crystal	space group	system	theory	result
CsRb3S2	P-4m2	-	HSE06, on r2SCAN's cells	dE_g/dP (HSE06) 128.6 meV per GPa
Fe2Ga	P63/mmc, #194	-	DFT-PBE	formation energy from the elements -0.05 eV per atom
gamma-MnO(OH)	P21/c, #14	-	r2SCAN+U	largest atomic magnetic moment 3.31 Bohr magnetons; saturation magnetisation μ_0M_s 0.00 T; ferromagnetic stabilization energy relative to the lowest competing magnetic order -7 meV per magnetic atom
BeThF6	Fm-3m, #225	-	DFT-r2SCAN	formation energy from the elements -3.87 eV per atom
BaFe3O6	Cmcm	-	r2SCAN+rVV10	volume 14.2 A^3/atom
Ba5PbGe2	I4/mcm, #140	-	DFT-r2SCAN	computed band gap 0.00 eV
ThPdAsN	P4/nmm	-	DFT-r2SCAN	density 9.65 g/cm³; atomization energy per atom 5.74 eV per atom; D(E_F) 0.386 per eV per atom
Tl2Be3S4	Ibam	-	r2SCAN+rVV10	formation energy from the elements -0.90 eV per atom
EuAgBi	P63mc, #186	-	DFT-r2SCAN	net spin moment 2.33 Bohr magnetons per atom
Y2Pd4P3	I-4m2	-	DFT-r2SCAN	net spin moment 0.00 Bohr magnetons per atom
RbBrF4	I4/mcm, #140	-	r2SCAN+rVV10	net spin moment 0.00 Bohr magnetons per atom
ScIn2Sn	P4/mmm, #123	nonmagnetic calculation	DFT-r2SCAN	modulus of elasticity in shear 19 GPa; elastic modulus 51 GPa